Q: What does DFT-r2SCAN give for substitutional O on the Br site (O<sub>Br</sub>) in vacancy-ordered double perovskite cesium hexabromotellurate (substituted fraction x = 1/24)?
A: The energy of substitution is 0.98 eV.

Q: What does rev-vdW-DF2 give for Ta<sub>2</sub>Al (I4<sub>1</sub>/amd, No. 141)?
A: The density of states within about 0.4 eV of the Fermi energy is 0.529 states/eV per atom.

Task: estimate the SCAN+rVV10 result for AgSn2As3 (Cc).
Answer: theoretical energy gap between occupied and unoccupied states 0.020 eV

Q: What does r2SCAN+D3(BJ) give for substitutional Se on the As site (Se<sub>As</sub>) (next to 4 In) in In<sub>3</sub>AlP<sub>3</sub>As (R3m, No. 160) (substituted fraction x = 1/6)?
A: The theoretical largest energy gap near the Fermi level is 1.094 eV and the theoretical energy gap between occupied and unoccupied states is 0.000 eV.

Q: What does HSEsol give for a neutral W-on-Nb antisite defect (W<sub>Nb</sub>) in TiNbWRu (Pmmm, No. 47) (32-atom simulation cell)?
A: The density of states within about 0.4 eV of the Fermi energy is 0.470 states/eV per atom.

Task: estimate the DFT-PBEsol result for CoAg<sub>2</sub>Al<sub>2</sub> (I4mm, No. 107).
Answer: S-wave velocity of the polycrystalline material 2.242 km s⁻¹ and θ<sub>D</sub>^el 308.8 K

Q: What does DFT-r2SCAN give for substitutional Ni on the Cu site (Ni<sub>Cu</sub>) in copper(I) hexafluoroantimonate (P-31c, No. 163) (substituted fraction x = 1/6)?
A: The length of lattice vector a is 5.131 Å, the c is 9.688 Å, the average bond length at the dopant site (6 nearest neighbors) is 2.026 Å and the ΔV/V (per-atom volumes) is -1.670 %.

Task: estimate the DFT (LDA) result for Ni<sub>3</sub>Sn<sub>2</sub> (R-3m, No. 166).
Answer: theoretical E<sub>gap</sub> 0.00 eV

Q: What does DFT-HSE06 give for a (010)-oriented AuBi surface (Fddd, No. 70) (9.1 Å slab) (remark: doubtful: it includes the strain energy of another functional's geometry)?
A: The surface energy per unit area is 0.50 J/m2.

Q: What does DFT-r2SCAN give for a (110)-oriented Ir<sub>7</sub>Rh<sub>3</sub> surface (C2/m, No. 12) (11.0 Å slab)?
A: The density of states within about 0.2 eV of the Fermi energy is 1.161 states/eV per atom.

Task: estimate the r2SCAN+SOC result for Au<sub>2</sub>AgZn (P4/mmm, No. 123).
Answer: density of states within about 0.4 eV of the Fermi energy 0.256 states/eV per atom

Task: estimate the r2SCAN+rVV10 result for a (010)-oriented FeSeS surface (P2<sub>1</sub>/c, No. 14) (8.3 Å slab).
Answer: theoretical E<sub>gap</sub> 0.19 eV

Task: estimate the DFT-PBEsol result for S substituting for O (3-fold site) in LiAlSi2O6 (C222) (1 in 18).
Answer: energy of substitution 3.91 eV

Task: estimate the r2SCAN+SOC result for Au<sub>2</sub>Zn<sub>2</sub>In (P4/mbm, No. 127).
Answer: cell volume per atom 17.8 Å³/atom

Q: What does PET-OMAD-S (machine-learned potential) give for the (010) surface of Sc6As2S (C2/m) (5.6 Å film)?
A: The surface energy per unit area is 1.42 J/m2.

Task: estimate the PBEsol+DMFT result for a neutral Zr-on-Li antisite (site 1 of 2) in Li2MnZrSe4 (P2/m) (32-atom cell) (remark: not the ground state).
Answer: largest persistent d-electron local moment in the paramagnet 4.453 μ_B and maximum short-time (τ = 0) d-shell moment 4.498 μ_B

Q: What does HSE06+D3(BJ) give for a neutral S vacancy (site 4 of 7) in Ti2Mo2S7Te (P3m1) (36-atom cell) (remark: doubtful)?
A: The net spin magnetization integrated over the cell is 2.491 μ_B.

Task: estimate the HSE12s result for Hf<sub>5</sub>ZrN<sub>6</sub> (R32, No. 155).
Answer: density of states within about 0.4 eV of the Fermi energy 0.208 states/eV per atom

Q: What does DFT-HSE06 give for a (001)-oriented strontium mononitride surface (C2/m, No. 12) (6.6 Å slab) (remark: doubtful)?
A: The theoretical min. direct gap is 0.407 eV.

Q: What does DFT-PBEsol give for Zn<sub>12</sub>Sb<sub>5</sub>As<sub>3</sub>O<sub>24</sub> (P1, No. 1)?
A: The mean separation ⟨d⟩ between antimony and its 3 closest neighbors is 1.967 Å.

Task: estimate the DFT (LDA) result for the (10-11) surface of Au2AgSn4 (R-3m) (11.6 Å film).
Answer: density of states within about 0.2 eV of the Fermi energy 0.445 states/eV per atom

Q: What does PET-MAD-S 1.6+D3(BJ) (machine-learned potential) give for SbAt<sub>3</sub> (R-3, No. 148)?
A: The bulk modulus B is 14 GPa.

Task: estimate the BEEF-vdW result for substitutional As on the Ru site (As<sub>Ru</sub>) in B2 ruthenium aluminide (Pm-3m, No. 221) (3.7% As substitution).
Answer: density of states within about 0.4 eV of the Fermi energy 0.762 states/eV per atom

Task: estimate the DFT-PBEsol result for Co<sub>3</sub>NiAu<sub>2</sub>Cu<sub>2</sub>N<sub>2</sub> (Fmmm, No. 69).
Answer: density of states within about 0.4 eV of the Fermi energy 0.785 states/eV per atom, spin polarization near the Fermi level -46.24 %, highest spin magnetic moment among all atomic sites 1.086 μ_B and excess enthalpy over a mechanical mixture of P4/mmm Ni<sub>2</sub>AuCuN and P4/mmm Co<sub>2</sub>AuCuN 3.998 meV per atom

Q: What does DFT-r2SCAN give for a (100) film of Pt2AgZn2 (about 7 Å thick (on the ordered crystal's own axes), with Pd for the outermost Pt)?
A: The E<sub>vac</sub> − E<sub>F</sub> is 4.43 eV.

Task: estimate the DFT-PBEsol result for Sn<sub>2</sub>GeSiO<sub>8</sub> (C2, No. 5).
Answer: formation energy from the elements -1.82 eV per atom

Q: What does DFT-HSE06 give for a neutral Cd-on-Pb antisite in Pb2CdS3 (P-3m1) (24-atom cell)?
A: The theoretical largest energy gap near the Fermi level is 1.084 eV and the theoretical energy gap between occupied and unoccupied states is 1.084 eV.

Task: estimate the MS-PBEl result for substitutional Au on the Al site (Au<sub>Al</sub>) in L12 titanium trialuminide (substituted fraction x = 1/24) (remark: doubtful: it includes the strain energy of another functional's geometry).
Answer: energy of substitution -1.39 eV

Task: estimate the mTASK result for Mo substituting for Ag in AgAlO2 (P63/mmc) (1 in 8).
Answer: net spin magnetization integrated over the cell 5 μ_B and highest spin magnetic moment among all atomic sites 3.619 μ_B

Task: estimate the r2SCAN+SOC result for LaZnSi (P-6m2, No. 187).
Answer: density of states within about 0.2 eV of the Fermi energy 0.674 states/eV per atom and Fermi-surface average of v<sub>F</sub> 3.412 10⁵ m/s

Task: estimate the DFT-r2SCAN result for Sc<sub>2</sub>MnGe<sub>2</sub> (P4/mbm, No. 127) (remark: not the ground state).
Answer: density of states within about 0.4 eV of the Fermi energy 0.552 states/eV per atom, spin polarization near the Fermi level -14.78 % and highest spin magnetic moment among all atomic sites 3.912 μ_B

Q: What does HISS+SOC give for a neutral S vacancy defect (v<sub>S</sub>) (site 1 of 3) in Pb<sub>6</sub>S<sub>5</sub>Se (Pmmm, No. 47) (24-atom simulation cell)?
A: The theoretical energy gap between occupied and unoccupied states is 0.000 eV.